Calculated properties

At the PBEsol ΔSCF on r2SCAN+rVV10 geometries level, a Ta atom (bonded to 4 N, and to Mo of the surface) of intact adsorbed Ta(NtBu)(NEt2)3 on bare Mo(110) (coverage 0.65 per nm²) (remark: its lab check passed, but had no case like this; its calibration, in a metal, may not carry over; less sure for a transition metal in a compound) shows a Ta 4f7/2 binding energy (referenced to the Fermi level, calibrated to one measured line) of 23.17 eV.

At the DD-RSH-CAM level, tantalum replacing antimony in orthorhombic Sb2S3 (4c Wyckoff site, 5 S neighbors, mean distance 2.70 Å) (remark: a lower state may be missing; spin-orbit coupling matters here, and is left out; less sure for a partly filled d or f shell; a charge may not be stable) shows an ε(−1/−2) − E_v of 1.62 eV and an E_c − ε(−1/−2) of 0.19 eV.

At the RPBE//rev-vdW-DF2 level, SiH2I2* → SiH2I* + I* on NbSi2(10-12), Si-terminated, 3.9 N(CH3)2 nm⁻² precoverage (1.53 nm² of surface per periodic cell) (remark: the layer rearranges into a higher form than its reference, and a lower one may exist; any barrier to entering the layer is left out; only an estimate, as no saddle converged) shows an apparent activation barrier, referenced to the gas-phase reactant of 2.52 eV.

According to r2SCAN ΔSCF on HSE06 geometries, a Si atom (bonded to 3 O at 1.59 to 1.63 Å and 1 N at 1.72 Å; 3.0 Å from the defect's centre; 0.9 Å into the amorphous Si4O5N2 from the interface) at an N vacancy (charge 0; spin moment 1 μB; 3.0 Å into the amorphous Si4O5N2 from the interface) in a stack of Si4O5N2 layer on the (001) surface of silicon (remark: atoms' shifts narrowly missed their lab check; one small model of the interface; the mean of any spin-split line; atoms move off their sites; the frozen core made Si's shifts 12% too large in test molecules) has a Si 2p core-level shift (CLS) referenced to the same atom in the defect-free cell of 0.41 eV.

At the DFT-r2SCAN level, an O atom (bonded to 2 In and 2 Ga at 1.93 to 2.20 Å) in amorphous In-Ga oxide (In:Ga = 1:1) (defect-free, quenched sample 6) (remark: such values missed their lab check; a learned potential made the glass) shows a ¹⁷O quadrupolar coupling constant C_Q of -2.32 MHz and an asymmetry parameter η of the electric field gradient tensor of 0.25.

According to DFT-r2SCAN, an As vacancy near the interface of Al2O3 on As-terminated GaAs(001) (9.4 Å into the GaAs from interface 1, the upper As-terminated (001) face of GaAs against Al2O3, at a site bonded to 4 Ga) (remark: one site in one model; the same calculation in HSE06 missed its lab check) has an ε(+1/-1) − E_VBM, GaAs of 0.46 eV.

According to r2SCAN ΔSCF on r2SCAN+rVV10 geometries, a surface O atom (bonded to 2 Hf, and to Mo of the adsorbate; 0.3 Å below the adsorbate-free surface's top heavy atom) beside intact adsorbed MoF6 on bare, unpassivated (001) surface of the monoclinic polymorph of HfO2 (adsorbed at an areal density of 0.95/nm²) (remark: its lab check passed, but had no case like this; the surface is metastable, as it has a lower form; partly dissociated, with a bond stretched by over 18%; at best metastable, as a reacted form is lower; a bond of the surface opens) has an initial-state part of BE(O 1s) − BE(substrate O 1s) of 1.46 eV.

At the PBEsol ΔSCF on r2SCAN+rVV10 geometries level, a C atom (bonded to H and 2 C, and to Ni of the surface) of intact adsorbed pyrrole on bare NiSi(010), in the setting Pnma, whose b is the shortest axis (coverage 0.89 per nm²) (remark: its lab check passed, but had no case like this; the thin slab distorts; the surface is metastable, as it has a lower form) shows a C 1s binding energy (referenced to the Fermi level, calibrated to one measured line) of 284.71 eV.

At the DFT-r2SCAN level, Y migration by the vacancy mechanism in RuTi (space group Pm-3m) (starting from Y on Ru's site and a vacancy of Ru, whose lowest pair has Y moved to Ti's site, rich limits set by the pure elements or spontaneous vacancies, ignoring other compounds) (remark: this method missed its lab check; a structure wasn't relaxed in its final electronic state; may not be converged with the cell's size; an upper bound; diffusion in real samples may be far faster) shows an activation energy for diffusion including vacancy formation in the ruthenium-rich limit of 6.05 eV and an activation energy for diffusion including vacancy formation in the titanium-rich limit of 4.35 eV.

At the r2SCAN+rVV10 level, partially Cl-exchanged GaN(10-10) (2.0 NH2 per nm² replaced by Cl), originally with one NH2 on each top Ga and one H on each top N (simulation cell with a 0.99 nm² cross-section parallel to the surface) shows a mean net atomic charge (Bader) of added Cl with 1 Ga neighbors of -0.66 e and a mean Cl-Ga bond length for added Cl bonded to 1 Ga of 2.218 Å.

According to B3LYP-D4/C-PCM, the first intermediate in silicon nitride wet etching, modeled as aqueous Si-N hydrolysis of the SiF3-NHSiH3 cluster with assistance from H3PO4 (3 further explicit waters, etchant at 1 mol/L, associative path; at this point: adduct) has a ∠(new bond, bond to LG) of 88 degrees.

At the ωB97M-V/C-PCM//B3LYP-D4 level, Sn-O scission by HF(aq) in Sn(CH3)2(OH)-OSn(OH)2CH3 (Sn-oxo resist cluster model) (plus 3 explicit H2O, etchant conc. 1 M, route beginning with attachment of the incoming group to the metal) (remark: this method missed its lab check; no saddle was found, so a constrained structure stands in for it; includes the metal's uptake of water; the metal may hold too few waters; forms with a further bridge, which can be much lower, were left out) shows a Gibbs energy of the third transition state relative to the separated reactants (Sn-O forms and Sn-O breaks, 25 °C) of -11.4 kJ/mol.

At the r2SCAN+rVV10 level, the reaction O-Zr(NMe2)(OH)2* + H2O → O-Zr(OH)3* + HNMe2 (co-reactant's ligand exchange; following O-H* + Zr(NMe2)4 → O-Zr(NMe2)3* + HNMe2 and then O-Zr(NMe2)3* + H2O → O-Zr(NMe2)2(OH)* + HNMe2 and then O-Zr(NMe2)2(OH)* + H2O → O-Zr(NMe2)(OH)2* + HNMe2; the grafted Zr is bonded to one O and one OH of the surface) on α-cristobalite SiO2(101) with 4.9 single silanols per nm² (1.63 nm² cell) shows a change in zero-point energy from the adsorbed initial state to the transition state of -0.10 eV, a ΔE_ZPE of the TS, referenced to infinitely separated reactants of 0.01 eV, a ZPE(adsorbed pre-reaction complex) − ZPE(separated reactants) of 0.11 eV and a reaction zero-point energy change ΔZPE (infinitely separated reactants to infinitely separated products) of 0.06 eV.

At the DFT-r2SCAN level, yttrium replacing silicon in Pd2Si (space group P-62m) (lowest-energy inequivalent site, rich limits bounded by the elemental phases or spontaneous vacancy formation, competing compounds not considered) (remark: not checked against measurements) shows a defect formation energy of dissolved Y, Pd-rich chemical potentials, bulk Y reference of -2.02 eV and a defect formation energy of dissolved Y, Si-rich chemical potentials, bulk Y reference of 0.06 eV.

At the r2SCAN+rVV10 level, Ca adatom on a free-standing 1H-MoTe2 monolayer containing a single top-layer Te vacancy (remark: not checked against measurements; assumes that the spin changes freely) shows an activation energy for passing through the sheet from above, starting from the landing site of 3.98 eV and an activation energy for passing through the sheet from below, starting from the landing site of 2.07 eV.

At the r2SCAN+rVV10 level, the reaction Si-N + H2 → Si-H + H-N of one molecule with one Si-N bond in a-SiCN:H with 21 at.% H (modeled as Si46N32C26H28) (one representative 1.74 Å bond, attacked Si coordinated by 2 N and 2 C, leaving N by 3 Si at 90° and 129° to that bond) (remark: this method missed its lab check on reaction energies; the glass is a bond-switching model; other bonds change too; this glass's gap and easiest reactions may be those of defects; the attacked bond doesn't fully break) shows a change in Gibbs free energy on reaction at 1 bar per gaseous species and 25 °C of 2.21 eV, a change in Gibbs free energy on reaction at 1 bar per gaseous species and 400 °C of 2.73 eV and a change in Gibbs free energy on reaction at 1 bar per gaseous species and 900 °C of 3.44 eV.

At the r2SCAN on HSE06 geometries level, iron replacing lanthanum in A-La2O3 (charge +1, spin 3, about Cs symmetry, nucleus: O with 1 Fe at 1.91 Å and 3 La at 2.50 to 2.62 Å, 1.91 Å from the atom with the most spin) (remark: in a test radical the isotropic part was over 25% off the all-electron value) shows an isotropic ¹⁷O hyperfine constant A_iso of -9.66 MHz and an A_dip(¹⁷O) (A∥ = A_iso + 2A_dip) of -0.97 MHz.

At the r2SCAN-D4//ωB97X-D3(BJ) level, B(CH2CH3)2(CH3) + Zn(C2H5)2 → B(CH2CH3)3 + Zn(C2H5)(CH3) (gas-phase ligand exchange) (remark: not checked against measurements) shows a H(products) − H(reactants) at 298 K of -10.9 kJ mol⁻¹.

According to r2SCAN on r2SCAN+rVV10 geometries, a Si atom (in SiH3; bonded to 3 H, and to O of the surface) of reacted SiH4 (split into SiH3 (on O) and H (on Zn)) on bare wurtzite ZnO(10-10) (coverage 0.75 per nm²) (remark: other products may be lower) has a ground-state partial charge on Si from Bader analysis of 2.76 e, a final-state partial charge on Si from Bader analysis, including the charge of the core hole of 2.13 e and an increase in the adsorbate's Bader electron population with the core hole (an overestimate of the charge transfer) of 0.41.

According to DFT-r2SCAN, sulfur replacing oxygen in c-In2O3 (charge 0, C1 symmetry, local vibrational mode: the only one, mainly a stretch of In-S, in a phonon gap) (remark: its lab check passed, but had no case like this; may lie within the host's longitudinal optical band) has an ω_harm of 274 cm^-1 and a vibrational frequency in the harmonic approximation with the defect's sulfur-32 replaced by sulfur-34 of 273 cm^-1.

At the G0W0@ωB97X-D3(BJ)//ωB97X-D3(BJ) level, gaseous FeH (name: iron monohydride) (remark: not checked against measurements) shows an IE of occupied level 1, numbered from the top with degenerate levels merged of 6.8 eV, an IE of occupied level 2, numbered from the top with degenerate levels merged of 7.7 eV, an IE of occupied level 3, numbered from the top with degenerate levels merged of 8.9 eV, an IE of occupied level 4, numbered from the top with degenerate levels merged of 9.9 eV, an IE of occupied level 5, numbered from the top with degenerate levels merged of 10.6 eV and an IE of occupied level 6, numbered from the top with degenerate levels merged of 10.8 eV.

At the r2SCAN with a full core hole level, an O atom (neighbours Zn at 1.90 Å (which has 4 O), Zn at 1.94 Å (4 O), In at 2.11 Å (5 O), Zn at 2.44 Å (5 O)) in amorphous indium-zinc oxide (1:3 In:Zn) (defect-free quenched configuration #7, spectral broadening 1 eV, measured ZnO peak used as the energy calibration standard) (remark: such values missed their lab check; a learned potential made the glass) shows an O K-edge onset energy (σ = 0.25 Mb) of 531.73 eV, an O K-edge XAS centroid (528–548 eV) of 538.33 eV, an O K-edge XAS peak position (1st of 3 peaks) of 533.2 eV, a position of the 2nd of 3 oxygen K-edge absorption peaks of 536.2 eV and an O K-edge XAS peak energy E_peak (3rd of 3) of 542.6 eV.

According to r2SCAN+rVV10, the reaction As-As + HF → As-F + H-As of one molecule with one As-As bond in amorphous-phase As2Se3 (single 2.57 Å As–As bond, a low-TS choice, attacked As linked to 2 Se and 1 As, leaving As linked to 2 Se and 1 As at angles of 93° and 104° to the bond) (remark: this method missed its lab check on reaction energies; a learned potential made the glass) has a change in Gibbs free energy on reaction at 1 bar per gaseous species and 25 °C of 0.58 eV, a change in Gibbs free energy on reaction at 1 bar per gaseous species and 400 °C of 1.11 eV and a change in Gibbs free energy on reaction at 1 bar per gaseous species and 900 °C of 1.79 eV.

According to harmonic transition-state theory on RPBE//rev-vdW-DF2, the reaction MoO2Br2* → MoOBr2* + O* on Mo/Si-terminated tetragonal MoSi2(110) (remark: it probably has a faster way to split; no saddle, as the path falls straight to the products) has a 200 °C forward rate constant, log10(k/s⁻¹) of 10.4, a 300 °C forward rate constant, log10(k/s⁻¹) of 10.8, a 400 °C forward rate constant, log10(k/s⁻¹) of 11.1, a log₁₀(k_−1/s⁻¹), reverse step, per site with θ = 1 for each reacting adsorbate, T = 300 °C of 9.6 and a log10 of the probability of reaction per surface impingement from the gas at 300 °C of 0.0.

At the DD-PBE0 on HSE06 geometries level, hafnium replacing aluminum complexed with a vacant oxygen site in α-Al2O3 (space group R-3c) (charge -1, spin 1, about C1 symmetry, nucleus: O with 4 Al at 1.86 to 1.98 Å, 3.23 Å from the atom with the most spin) (remark: the ground state is unsure) shows an isotropic ¹⁷O hyperfine constant A_iso of -33.0 MHz, an A_dip(¹⁷O) (A∥ = A_iso + 2A_dip) of -2.76 MHz, a ¹⁷O quadrupolar coupling constant C_Q of 2.46 MHz and a Voronoi spin population of the atom of 0.062 electrons.

According to DFT-HSE06, iron replacing tin in rutile SnO2 (space group P4_2/mnm) (total magnetic moment 4 μB for q = 0 and 5 μB for q = -1) has an ε(0/−1) − E_v of 0.93 eV and an E_c − ε(0/−1) of 1.93 eV.

At the r2SCAN+rVV10//rev-vdW-DF2 level, the dissociation of Si3H8* into SiH3SiH2* and SiH3* on the Si-terminated Mo3Si(110) slab precovered by CO at 3.0 per nm² (1.35 nm² of surface per periodic cell) (remark: the same calculation in rev-vdW-DF2 missed its lab check on clean surfaces' barriers; an adsorbate has partly split) shows a reverse activation energy relative to the separately adsorbed products of 1.73 eV.

At the rev-vdW-DF2 level, the transition state for F diffusion into Si-terminated TaSi2(10-12) (4.9×10¹⁴ F atoms/cm² adlayer (5 per cell), weakest-bound atom, others on the surface, between most stable sites at ≤ 2.15 Å and 2.15–4.3 Å depth) (remark: rough, as the saddle is mainly a motion of other atoms; the saddle leads to a state with a displaced host atom) shows a lower frequency of the two F modes orthogonal to the reaction coordinate in a rigid host of 268 cm^-1 and a F local vibrational mode (LVM) frequency, higher of two normal to the migration path, host frozen of 285 cm^-1.

At the r2SCAN+rVV10 level, the etch step (*Si)GeH2Cl + H(g) → *Si• + GeH3Cl(g) (H• breaking the last Ge-Si back bond, from the Ge side) on Si(111) with a single hydrogen atom chemisorbed on each first-layer silicon atom (computational cell spanning 1.15 nm² in the surface plane) (remark: not checked against measurements) shows a ΔE (separated reactants → separated products) of -0.76 eV, an energy of the adsorbed products relative to the separated reactants of -1.00 eV and a desorption energy of the gas-phase product of 0.24 eV.

At the r2SCAN on HSE06 geometries level, Sc on Hf's site in HfSiO4 (space group I41/amd) (charge +1, spin 1, about C1 symmetry, nucleus: O with 1 Si at 1.67 Å, 1 Hf at 2.15 Å and 1 Sc at 2.77 Å, 2.87 Å from the atom with the most spin) (remark: a lower, rearranged state exists) shows a ¹⁷O quadrupolar coupling constant C_Q of -8.72 MHz and a Voronoi spin population of the atom of 0.555 electrons.

At the r2SCAN ΔSCF level, aluminum replacing yttrium complexed with a native oxygen interstitial in cubic Y2O3 (space group Ia-3) (charge -2, on the Y site with 6 O at 2.25 to 2.33 Å, atom: O with 1 Al at 1.75 Å and 3 Y at 2.21 to 2.22 Å, part of the defect) (remark: such values missed their lab check) shows an O 1s binding energy shift with respect to the pristine bulk of -0.69 eV, an initial-state O 1s binding-energy shift with respect to the pristine crystal of -1.18 eV and a final-state relaxation contribution to the O 1s BE shift from the perfect-lattice value of 0.49 eV.

According to r2SCAN+rVV10, the ligand transfer Cl* + Sn(acac)2 → acac* + SnCl(acac), which hands acac to a top Cu atom (originally bonded to 4 Cl) on CuCl2(001) (1.67 nm² cell) (remark: not checked against measurements; a lower magnetic state may exist; its electronic state is in doubt; the product has a lower form) has a ΔE_rxn (separated reactants → separated products) of 2.30 eV.